Simulation summary

Calculations on rs-Al0.75Sc0.25N with 12.5 cation% Y (fully relaxed Al30Sc12Y6N48 supercell, one special quasi-random structure) with r2SCAN+rVV10 yield a unit-cell volume per cation site of 20.00 Å3.